Co2SiO4 [Pnma], (100) surface, ending in Co over 2 O, from the bulk band edges; r2SCAN+U; E_vac − E_VBM: 5.47 eV
B3O9Sr3Y (31-42) surface [R-3, No. 148], O-terminated, with O, O and BO beneath, from the bulk band edges; hybrid DFT (HSE06); E_vac − E_VBM: 6.53 eV
P2S6Sr2 (011) surface [P21/c, No. 14], SrS-terminated, with 2 S beneath, from the bulk band edges; DFT (r2SCAN); E_vac − E_VBM: 5.73 eV
AgAuF4 (112) surface [I4/mcm, No. 140], F-terminated, with 2 F beneath, from the bulk band edges; hybrid DFT (HSE06); E_vac − E_VBM: 8.47 eV